First-principles data

Yb2CuS2O14Te2 [P-1]; r2SCAN+U; field gradient Vzz (Cu) -18.5 ×10²¹ V/m²; field gradient's asymmetry (Cu) 0.12; quadrupole coupling size (Cu) 98.2 MHz; highest NQR line (Cu) 49.2 MHz; field gradient Vzz (Te) -49.3 ×10²¹ V/m²; field gradient's asymmetry (Te) 0.13
Nd3Li4Ge4 [Immm]; DFT-r2SCAN; field gradient Vzz (Li) 0.05 ×10²¹ V/m²; field gradient's asymmetry (Li) 0.43; quadrupole coupling size (Li) 0.052 MHz; highest NQR line (Li) 0.027 MHz
ScAgKCl5 [C2/c]; r2SCAN+rVV10; field gradient Vzz (Sc) 2.09 ×10²¹ V/m²; field gradient's asymmetry (Sc) 0.80; quadrupole coupling size (Sc) 11.1 MHz; highest NQR line (Sc) 2.22 MHz
RbYHgBr6 [P-31c]; r2SCAN+rVV10; field gradient Vzz (Br) -13.6 ×10²¹ V/m²; field gradient's asymmetry (Br) 0.94; quadrupole coupling size (Br) 101 MHz; highest NQR line (Br) 57.6 MHz